{"compound": "cyclo[CCHCH(O)CH₂CH₂CH]* → cyclo[CCCH₂CH₂CH(O)CH]* + H* on W(110)", "method": "RPBE//rev-vdW-DF2", "remark": "not checked against measurements", "reaction energy with each species adsorbed separately [eV]": -0.91}
{"compound": "elementary step Al(N(CH₃)₂)(CH₃)* → N(CH₃)₂* + Al(CH₃)* on Al₃Ta(110) with Al termination", "method": "r2SCAN+rVV10//rev-vdW-DF2", "remark": "this method puts whole depositions too far uphill", "reaction energy with each species adsorbed separately [eV]": 0.61}
{"compound": "elementary step Mo(NO)* + * → Mo* + NO* on Mo(110)", "method": "r2SCAN+rVV10//rev-vdW-DF2", "remark": "this method puts whole depositions too far uphill; a ligand is bound by another atom than usual", "reaction energy with each species adsorbed separately [eV]": -0.04}
{"compound": "formation of 2 carbon adatoms from surface-bound C2 on the cobalt/silicon-terminated (110) facet of CoSi₂", "method": "optB88-vdW//rev-vdW-DF2", "remark": "not checked against measurements", "reaction energy with each species adsorbed separately [eV]": 0.66}
{"compound": "clean copper (111) surface", "system": "reaction MoO2Cl2 → MoO2Cl* + Cl* at a full inhibitor layer of acetic acid (bound by AcOH → C2H3O2* + ½ H2; 6.7 per nm²), less one molecule per cell,, slab cell with a surface area of 1.48 nm²", "method": "rev-vdW-DF2//r2SCAN+rVV10", "remark": "not checked against measurements; the inhibitors move aside, over an unknown barrier", "final-state energy with products adsorbed, relative to reactants at infinite separation [eV]": -0.78}
{"compound": "otherwise H-covered Si(001)-2×1, calculated in a cell of four dimers", "system": "reaction Cl* + H* → HCl(g) (recombinative desorption) at the two atoms of one dimer (Si-Cl and Si-H), lateral cell area of 1.18 nm²", "method": "HSE06-D3(BJ)//r2SCAN+rVV10 with a CCSD(T) cluster correction", "remark": "not checked against measurements", "energy change of reaction, final state = separated products [eV]": 2.99}
{"compound": "H* + RuHCl(CO)₃* → H₂* + RuCl(CO)₃* on Al-terminated RuAl(100)", "method": "rev-vdW-DF2", "remark": "this method puts whole depositions too far uphill", "reaction energy with each species adsorbed separately [eV]": 0.26}
{"compound": "MoO₂Cl₂* → MoOCl₂* + O* on the Mo/N-terminated β-Mo₂N(001) surface", "method": "rev-vdW-DF2", "remark": "this method puts whole depositions too far uphill", "reaction energy with each species adsorbed separately [eV]": 1.11}
{"compound": "reaction Ti(cyclo[CCHCHCHCH])(CH3)2(Cp)* → Ti(CH3)2(Cp)* + cyclo[CCHCHCHCH]* on N/Ti-terminated TiN(100)", "method": "r2SCAN+rVV10//rev-vdW-DF2", "remark": "this method puts whole depositions too far uphill", "reaction energy with each species adsorbed separately [eV]": 0.09}
{"compound": "the reaction cyclo[C(CHCH)CHCHCHCHCH]* + O* → cyclo[C(CHCH)CCHCHCHCH]* + OH* on Ru(10-15)", "method": "RPBE//rev-vdW-DF2", "remark": "not checked against measurements", "reaction energy with each species adsorbed separately [eV]": 0.54}
{"compound": "CHF₃* → CF₃* + H* on Rh(111)", "method": "optB88-vdW//rev-vdW-DF2", "remark": "not checked against measurements", "reaction energy with each species adsorbed separately [eV]": -0.22}
{"compound": "methylated amorphous SiO2 (a model of SiOCH), with 2.8 Si-CH3 and 1.4 OH per nm²", "system": "reaction OH* + EtSH → SEt* + H2O (EtSH = ethanethiol), 1.45 nm² cell", "method": "ωB97M-V//r2SCAN+rVV10 with a CCSD(T) cluster correction", "remark": "not checked against measurements; one patch of a glass that a learned potential made; the slab may have a lower form", "final-state energy with products adsorbed, relative to reactants at infinite separation [eV]": 0.06, "reaction energy between isolated reactants and isolated products [eV]": 0.38, "energy required to desorb the gaseous product [eV]": 0.32}
{"compound": "hydroxylated m-ZrO₂(1̄11) slab carrying 4.5 bridging OH per nm²", "system": "reaction O-H* + MoO2Cl2 → O-MoO2Cl* + HCl at a full inhibitor layer of aniline (bound by aniline + OH* → C6H6N* + H2O; 2.3 per nm²), slab cell with a surface area of 1.33 nm²", "method": "rev-vdW-DF2//r2SCAN+rVV10", "remark": "not checked against measurements; the separated products may be too high", "reaction energy between isolated reactants and isolated products [eV]": -0.14}
{"compound": "reaction Ni(EtCp)2* → Ni(cyclo[C(CHCH3)CHCHCHCH])(EtCp)* + H* on Ni-terminated δ-Ni2Si(100) (axes b < a < c)", "method": "RPBE//rev-vdW-DF2", "remark": "this method puts whole depositions too far uphill", "reaction energy with each species adsorbed separately [eV]": -1.24}
{"compound": "CHNH* → HCN* + H* step on the Si-terminated PtSi(011) slab (axes b < a < c)", "method": "RPBE//rev-vdW-DF2", "remark": "not checked against measurements", "reaction energy with each species adsorbed separately [eV]": -0.22}
{"compound": "reaction Al(Cp)* → Al* + (Cp)* on Al-terminated θ-CuAl2(001) precovered with 10.9 Al per nm²", "system": "lateral cell area: 1.46 nm²", "method": "rev-vdW-DF2", "remark": "this method puts whole depositions too far uphill; the surface itself rearranges; an adsorbed state may be short-lived", "reaction energy with each species adsorbed separately [eV]": -0.13}
{"compound": "decomposition of adsorbed SiHN(C(CH₃)(NCH₃))(CH₃) to adsorbed Me-amd and SiH on Si-terminated MnP-type RhSi(011) (lattice parameters b < a < c)", "system": "Me-amd: N,N'-dimethylacetamidinate", "method": "RPBE//rev-vdW-DF2", "remark": "not checked against measurements", "reaction energy with each species adsorbed separately [eV]": 0.12}
{"compound": "SiF₂CH₃* dissociation to CH₃* + SiF₂* on Mo₅Si₃(110)-Si", "method": "optB88-vdW//rev-vdW-DF2", "remark": "not checked against measurements", "reaction energy with each species adsorbed separately [eV]": 0.03}
{"compound": "loss of one I atom from adsorbed SiI₃CH₃ to the surface, forming SiI₂CH₃* and I*, on Si-terminated Mo₃Si(110)", "method": "RPBE//rev-vdW-DF2", "remark": "not checked against measurements", "reaction energy with each species adsorbed separately [eV]": -0.70}
{"compound": "otherwise Cl-passivated Si(001)-(2 × 1) surface", "system": "reaction Br* + H* → HBr(g) (recombinative desorption) at the two atoms of one dimer (Ge-Br and Ge-H), lateral cell size 2.36 nm²", "method": "HSE06-D3(BJ)//r2SCAN+rVV10", "remark": "not checked against measurements", "energy of reaction including desorption of the gaseous product [eV]": 2.32, "reaction energy (to the adsorbed products, before desorption) [eV]": 1.59, "volatile by-product desorption energy [eV]": 0.73}
{"compound": "amorphous Al2O3 with 7.2 OH per nm²", "system": "reaction O-[C4H12NSi]* + HfCl4 → O-HfCl3* + [C4H12NSi]Cl at a full inhibitor layer of bis(dimethylamino)dimethylsilane (bound by SiMe2(NMe2)2 + H* → SiC4H12N* + C2H7N; 1.8 per nm²), 1.11 nm² cell", "method": "ωB97M-V//r2SCAN+rVV10", "remark": "not checked against measurements; one patch of a glass that a learned potential made; the separated products may be too high; the slab has a lower form", "reaction energy between isolated reactants and isolated products [eV]": -0.70}
{"compound": "the reaction AlF2I* → AlFI* + F* on Al-terminated Al3Ti(110)", "method": "RPBE//rev-vdW-DF2", "remark": "this method puts whole depositions too far uphill", "reaction energy with each species adsorbed separately [eV]": 0.42}
{"compound": "surface decomposition of HCN* to CH* + N* on the Si termination of tetragonal-phase WSi₂(112)", "method": "optB88-vdW//rev-vdW-DF2", "remark": "not checked against measurements; the surface itself rearranges", "reaction energy with each species adsorbed separately [eV]": -1.05}
{"compound": "the reaction CN* → C* + N* on Hf/N-terminated HfN(100)", "method": "RPBE//rev-vdW-DF2", "remark": "not checked against measurements; the program warned about an electronic state", "reaction energy with each species adsorbed separately [eV]": 2.60}
{"compound": "the reaction MoO2Cl* → MoO2* + Cl* on Mo/Si-terminated tetragonal MoSi2(110)", "method": "optB88-vdW//rev-vdW-DF2", "remark": "this method puts whole depositions too far uphill", "reaction energy with each species adsorbed separately [eV]": 0.00}
{"compound": "*CHC → *C2 + *H on the Al/Ni-terminated NiAl(110) facet", "method": "optB88-vdW//rev-vdW-DF2", "remark": "not checked against measurements", "reaction energy with each species adsorbed separately [eV]": 0.30}
{"compound": "elementary step Al(N(CH₃)₂)2(C5H5)* → Al(N(CH₃)₂)2* + C5H5* over Al₃Sc(111) with mixed Al/Sc termination", "method": "r2SCAN+rVV10//rev-vdW-DF2", "remark": "this method puts whole depositions too far uphill", "reaction energy with each species adsorbed separately [eV]": -0.86}
{"compound": "H-terminated Ge(001)-(2×1) except at the reaction site", "system": "reaction GeH3* + H* → GeH2* + H2(g) (elimination from an adsorbed fragment; the group's H leaves with the other site's H) at neighbouring atoms of two dimers in one row (Ge-GeH3 and Ge-H), lateral cell area of 2.56 nm²", "method": "HSE06-D3(BJ)//r2SCAN+rVV10 with a CCSD(T) cluster correction", "remark": "not checked against measurements", "energy change of reaction, final state = separated products [eV]": 1.00, "ΔE(ads. products), pre-desorption reaction energy [eV]": 2.36}
{"compound": "amorphous HfO₂ surface with an OH density of 6.7 nm⁻²", "system": "reaction [C4H10N]* + HfCp(NMe2)3 → NMe2* + [C4H10N]Hf(C5H5)(NMe2)2 (HfCp(NMe2)3 = (cyclopentadienyl)tris(dimethylamido)hafnium) at a full inhibitor layer of butylamine (bound by BuNH2 + OH* → C4H10N* + H2O; 4.2 per nm²), less one molecule per cell,, slab cell with a surface area of 1.19 nm²", "method": "r2SCAN+rVV10", "remark": "not checked against measurements; one patch of a glass that a learned potential made", "reaction energy between isolated reactants and isolated products [eV]": 0.31}
{"compound": "dissociation of adsorbed SiFN(CH₃)₂ into adsorbed N(CH₃)₂ and SiF on Si-terminated C49 TiSi₂(021) (lattice parameters a < c < b)", "method": "rev-vdW-DF2", "remark": "not checked against measurements", "reaction energy with each species adsorbed separately [eV]": -0.41}
{"compound": "a-Si₃N₄ with an areal density of 4.3 per nm² for NH₂ and 4.3 per nm² for NH", "system": "reaction HexSH → C6H13S* + H* (by S-H scission, opening one of the surface's Si-N bonds; HexSH = hexanethiol), slab cell with a surface area of 1.16 nm²", "method": "r2SCAN+rVV10", "remark": "not checked against measurements; its edge-sharing tetrahedra may be unusually reactive; one patch of a glass that a learned potential made; the slab has a lower form", "final-state energy with products adsorbed, relative to reactants at infinite separation [eV]": -0.88}
{"compound": "the reaction IrCl2* → IrCl* + Cl* on Si-terminated IrSi(011) (axes b < a < c)", "method": "r2SCAN+rVV10//rev-vdW-DF2", "remark": "this method puts whole depositions too far uphill", "reaction energy with each species adsorbed separately [eV]": -0.59}